DFT results

We ran HSE06 on r²SCAN+rVV10 geometries on polar orthorhombic Hf0.25Zr0.75O2 (space group 29) with cation-site Sr at 3.12% and compensating O vacancies on 1.56% of the O sublattice (σ = 0, Zr24Hf7SrO63 SQS (one configuration), homogeneous P reversal through P4_2/nmc) (remark: not checked against measurements) and found that its switching barrier is 41.4 meV per formula unit.

We ran LDA on polar orthorhombic HfO2 (space group 29) with cation-site Gd at 6.25% and compensating O vacancies on 1.56% of the O sublattice ((111) film, -1% biaxial strain, one Hf30Gd2O63 SQS, lowest-barrier unconstrained switching path found, 32 f.u.) (remark: not checked against measurements) and found that its switching barrier is 41.1 meV per formula unit.

When polar orthorhombic (Pca21) HfO2 with Y on 6.25% of the cation sites and compensating vacancies on 1.56% of the O sites ((111) film at -3% biaxial strain, one quasi-random Hf30Y2O63 cell, uniform polarization reversal with oxygen crossing the cation planes, through Pbcm) is calculated with PBEsol (remark: not checked against measurements), the switching barrier is 143.6 meV per formula unit, the energy of the reversed state relative to the start, with the dopants left in place is 11.2 meV per formula unit and the spontaneous polarization (half the charge switched along c) is 66.7 μC/cm².

When polar orthorhombic (Pca21) ZrO2 with V on 12.5% of the cation sites and N on 6.25% of the anion sites (stress-free, one quasi-random Zr28V4O60N4 cell, uniform polarization reversal with the polar and spacer layers swapping roles) is calculated with r2SCAN (remark: not checked against measurements; the polar phase is strongly distorted; a more distorted form of the stress-free polar phase is lower), the switching barrier is 19.9 meV per formula unit, the energy of the reversed state relative to the start, with the dopants left in place is 19.3 meV per formula unit and the spontaneous polarization (half the charge switched along c) is 29.0 μC/cm².

We ran r2SCAN on wurtzite AlN with Be on 12.5% of the cation sites and Ge on 12.5% of the cation sites (stress-free, one quasi-random Al36Be6Ge6N48 cell, lowest unconstrained path found for polarization reversal in 48 formula units) (remark: not checked against measurements) and found that its switching barrier is 77.6 meV per formula unit.

When polar orthorhombic Hf0.5Zr0.5O2 (space group 29) with cation-site Mg at 3.12% and compensating O vacancies on 1.56% of the O sublattice ((001) epitaxial film, biaxial strain of +1%, alloy modelled by one Zr16Hf15MgO63 SQS, spatially uniform switching by oxygen transit through the metal planes, via Pbcm) is calculated with HSE06 on r²SCAN+rVV10 geometries (remark: not checked against measurements), the switching barrier is 178.3 meV per formula unit.

When wurtzite GaN with Be on 16.7% of the cation sites and Ti on 16.7% of the cation sites (stress-free, one quasi-random Ga32Be8Ti8N48 cell, uniform polarization reversal through the layered hexagonal structure) is calculated with r²SCAN+rVV10 (remark: not checked against measurements), the switching barrier is 311.1 meV per formula unit, the energy of the reversed state relative to the start, with the dopants left in place is 0.4 meV per formula unit and the spontaneous polarization (half the charge switched along c) is 134.1 μC/cm².

When polar orthorhombic (Pca21) Hf0.5Zr0.5O2 with Sc on 12.5% of the cation sites and compensating vacancies on 3.12% of the O sites ((001) film at +2% biaxial strain, one quasi-random Hf14Zr14Sc4O62 cell, uniform polarization reversal through the tetragonal structure) is calculated with r²SCAN+rVV10 (remark: not checked against measurements; the tetragonal structure is distorted), the switching barrier is 24.7 meV per formula unit, the energy of the reversed state relative to the start, with the dopants left in place is 6.0 meV per formula unit and the spontaneous polarization (half the charge switched along c) is 36.4 μC/cm².

We ran PBEsol on polar orthorhombic (Pca21) HfO2 with La on 12.5% of the cation sites and compensating vacancies on 3.12% of the O sites, with the dopants clustered on neighbouring sites (stress-free, Hf28La4O62 cell, lowest unconstrained path found for polarization reversal in 32 formula units) (remark: not checked against measurements; the polar phase is strongly distorted) and found that its switching barrier is 4.7 meV per formula unit.

When (Mg, Si)-codoped w-AlN with Mg on 8.33% and Si on 8.33% of cation sites ((0001) film, +1% biaxial strain, one Al40Mg4Si4N48 SQS, lowest-barrier unconstrained switching path found, 48 f.u.) is calculated with HSE06 on r²SCAN+rVV10 geometries (remark: not checked against measurements), the switching barrier is 80.5 meV per formula unit.

When Si- and Ce-codoped o-HfO2 (Pca2₁), Si at 3.12% and Ce at 3.12% of the cation sublattice (zero stress, single Hf30SiCeO64 SQS cell, homogeneous polarization switching with polar and spacer layers interchanged) is calculated with r2SCAN (remark: not checked against measurements; another path to the same state is lower), the switching barrier is 38.8 meV per formula unit.

When (Zn, Ti)-codoped w-AlN with Zn on 16.7% and Ti on 16.7% of cation sites (ε = -3% (biaxial), (0001) film, Al32Zn8Ti8N48 SQS supercell, collective wurtzite-to-wurtzite inversion via the layered-hexagonal geometry) is calculated with r²SCAN+rVV10 (remark: not checked against measurements), the switching barrier is 565.2 meV per formula unit, the energy of the reversed state relative to the start, with the dopants left in place is -2.1 meV per formula unit and the spontaneous polarization (half the charge switched along c) is 143.8 μC/cm².

We ran r2SCAN on (Li, In)-codoped w-ZnO with Li on 25% and In on 25% of cation sites (no applied stress, one quasirandom Zn24Li12In12O48 supercell, single-domain homogeneous reversal by way of the h-BN-type structure) (remark: not checked against measurements) and found that its switching barrier is 44.9 meV per formula unit, its energy of the reversed state relative to the start, with the dopants left in place is 2.7 meV per formula unit and its spontaneous polarization (half the charge switched along c) is 69.4 μC/cm².

We ran r²SCAN+rVV10 on polar orthorhombic Hf0.75Zr0.25O2 (space group 29) with cation-site Sr at 3.12% and compensating O vacancies on 1.56% of the O sublattice (0 GPa, one Hf23Zr8SrO63 quasirandom supercell, spatially uniform +P to −P switching, cross-plane oxygen motion through Pbcm) (remark: not checked against measurements) and found that its switching barrier is 152.0 meV per formula unit, its energy of the reversed state relative to the start, with the dopants left in place is -1.6 meV per formula unit and its spontaneous polarization (half the charge switched along c) is 65.5 μC/cm².

We ran r2SCAN on Ca- and Mo-codoped o-HfO2 (Pca2₁), Ca at 3.12% and Mo at 3.12% of the cation sublattice (0 GPa, one Hf30CaMoO64 quasirandom supercell, spatially uniform +P to −P switching, cross-plane oxygen motion through Pbcm) (remark: not checked against measurements) and found that its switching barrier is 172.1 meV per formula unit, its energy of the reversed state relative to the start, with the dopants left in place is 0.8 meV per formula unit and its spontaneous polarization (half the charge switched along c) is 70.2 μC/cm².

When (Mg, Si)-codoped w-AlN with Mg on 16.7% and Si on 16.7% of cation sites (ε = 0% (biaxial), (0001) film, Al32Mg8Si8N48 SQS supercell, collective wurtzite-to-wurtzite inversion via the layered-hexagonal geometry) is calculated with HSE06 on r²SCAN+rVV10 geometries (remark: not checked against measurements), the switching barrier is 432.1 meV per formula unit.

When polar orthorhombic Hf0.25Zr0.75O2 (space group 29) with cation-site Ca at 6.25% and compensating O vacancies on 3.12% of the O sublattice (zero stress, single Zr23Hf7Ca2O62 SQS cell, homogeneous polarization switching with polar and spacer layers interchanged) is calculated with HSE06 on r²SCAN+rVV10 geometries (remark: not checked against measurements), the switching barrier is 45.9 meV per formula unit.

When wurtzite-structure ZnO with 25% of its cation sites occupied by Cd ((0001) film, +3% biaxial strain, one Zn36Cd12O48 SQS, lowest-barrier unconstrained switching path found, 48 f.u.) is calculated with PBEsol (remark: not checked against measurements), the switching barrier is 40.2 meV per formula unit.

We ran r2SCAN on wurtzite-structure ZnO with 25% of its cation sites occupied by Be ((0001) film, +1% biaxial strain, one Zn36Be12O48 SQS, lowest-barrier unconstrained switching path found, 48 f.u.) (remark: not checked against measurements) and found that its switching barrier is 51.4 meV per formula unit.

We ran r2SCAN on polar orthorhombic HfO2 (space group 29) with cation-site Be at 3.12% and compensating O vacancies on 1.56% of the O sublattice ((111) epitaxial film, biaxial strain of -2%, alloy modelled by one Hf31BeO63 SQS, spatially uniform switching where the spacer layers turn polar and the polar layers turn into spacers) (remark: not checked against measurements) and found that its switching barrier is 49.6 meV per formula unit, its energy of the reversed state relative to the start, with the dopants left in place is -4.5 meV per formula unit and its spontaneous polarization (half the charge switched along c) is 49.7 μC/cm².

We ran r²SCAN+rVV10 on polar orthorhombic ZrO2 (space group 29) with cation-site Lu at 6.25% and compensating O vacancies on 1.56% of the O sublattice ((001) epitaxial film, biaxial strain of -2%, alloy modelled by one Zr30Lu2O63 SQS, spatially uniform switching where the spacer layers turn polar and the polar layers turn into spacers) (remark: not checked against measurements) and found that its switching barrier is 37.9 meV per formula unit, its energy of the reversed state relative to the start, with the dopants left in place is 19.1 meV per formula unit and its spontaneous polarization (half the charge switched along c) is 54.2 μC/cm².

We ran PBEsol on polar orthorhombic (Pca21) Hf0.5Zr0.5O2 with Ba on 6.25% of the cation sites and compensating vacancies on 3.12% of the O sites ((111) film at 0% biaxial strain, one quasi-random Hf15Zr15Ba2O62 cell, uniform polarization reversal with oxygen crossing the cation planes, through Pbcm) (remark: not checked against measurements) and found that its switching barrier is 126.1 meV per formula unit, its energy of the reversed state relative to the start, with the dopants left in place is 0.1 meV per formula unit and its spontaneous polarization (half the charge switched along c) is 60.6 μC/cm².

We ran LDA on (Li, Si)-codoped w-AlN with Li on 4.17% and Si on 8.33% of cation sites (unstressed, one Al42Si4Li2N48 SQS, +P to −P along the lowest unconstrained path located, 48 f.u. switched) (remark: not checked against measurements) and found that its switching barrier is 86.2 meV per formula unit.

We ran HSE06 on r²SCAN+rVV10 geometries on polar orthorhombic HfO2 (space group 29) with cation-site La at 6.25% and compensating O vacancies on 1.56% of the O sublattice ((111) layer under equibiaxial strain of +1%, one Hf30La2O63 special quasi-random cell, domain-wall-free polarization reversal through the tetragonal phase) (remark: not checked against measurements) and found that its switching barrier is 74.6 meV per formula unit.

We ran LDA on S-substituted polar orthorhombic ZrO2 (Pca2_1) with S on 1.56% of the anion sites (mechanically free, Zr32O63S cell, homogeneous polarization reversal along the pathway through the tetragonal polymorph) (remark: not checked against measurements; probably an upper bound) and found that its switching barrier is 46.9 meV per formula unit.

When wurtzite GaN with Mg on 8.33% of the cation sites and Zr on 8.33% of the cation sites ((0001) film at 0% biaxial strain, one quasi-random Ga40Mg4Zr4N48 cell, lowest unconstrained path found for polarization reversal in 48 formula units) is calculated with r²SCAN+rVV10 (remark: not checked against measurements), the switching barrier is 103.7 meV per formula unit.

We ran r²SCAN+rVV10 on (Li, Ta)-codoped w-AlN with Li on 8.33% and Ta on 8.33% of cation sites (no applied stress, one quasirandom Al40Li4Ta4N48 supercell, single-domain homogeneous reversal by way of the h-BN-type structure) (remark: not checked against measurements) and found that its switching barrier is 79.8 meV per formula unit, its energy of the reversed state relative to the start, with the dopants left in place is -7.9 meV per formula unit and its spontaneous polarization (half the charge switched along c) is 119.3 μC/cm².

We ran PBEsol on Sr- and Nb-codoped o-ZrO2 (Pca2₁), Sr at 6.25% and Nb at 12.5% of the cation sublattice (0 GPa, one Zr26Nb4Sr2O64 quasirandom supercell, spatially uniform +P to −P switching, cross-plane oxygen motion through Pbcm) (remark: not checked against measurements) and found that its switching barrier is 116.0 meV per formula unit, its energy of the reversed state relative to the start, with the dopants left in place is 2.2 meV per formula unit and its spontaneous polarization (half the charge switched along c) is 72.0 μC/cm².

When polar orthorhombic Hf0.5Zr0.5O2 (space group 29) with cation-site Ca at 6.25% and compensating O vacancies on 3.12% of the O sublattice ((111) epitaxial film, biaxial strain of +2%, alloy modelled by one Hf15Zr15Ca2O62 SQS, spatially uniform switching where the spacer layers turn polar and the polar layers turn into spacers) is calculated with r²SCAN+rVV10 (remark: not checked against measurements), the switching barrier is 35.4 meV per formula unit, the energy of the reversed state relative to the start, with the dopants left in place is 28.9 meV per formula unit, the spontaneous polarization (half the charge switched along c) is 38.1 μC/cm² and the spontaneous polarization (normal to the film) is 21.5 μC/cm².

We ran PBEsol on polar orthorhombic Hf0.5Zr0.5O2 (space group 29) with cation-site Pr at 6.25% and compensating O vacancies on 1.56% of the O sublattice (unstressed, one Hf15Zr15Pr2O63 SQS, +P to −P along the lowest unconstrained path located, 32 f.u. switched) (remark: not checked against measurements) and found that its switching barrier is 42.9 meV per formula unit.

When (Ga, Gd)-codoped w-AlN with Ga on 8.33% and Gd on 8.33% of cation sites (unstressed, one Al40Ga4Gd4N48 SQS, +P to −P along the lowest unconstrained path located, 48 f.u. switched) is calculated with HSE06 on r²SCAN+rVV10 geometries (remark: not checked against measurements), the switching barrier is 73.6 meV per formula unit.

We ran r²SCAN+rVV10 on (Li, Sc)-codoped w-ZnO with Li on 16.7% and Sc on 16.7% of cation sites (no applied stress, one quasirandom Zn32Li8Sc8O48 supercell, single-domain homogeneous reversal by way of the h-BN-type structure) (remark: not checked against measurements) and found that its switching barrier is 22.1 meV per formula unit, its energy of the reversed state relative to the start, with the dopants left in place is 3.9 meV per formula unit and its spontaneous polarization (half the charge switched along c) is 65.3 μC/cm².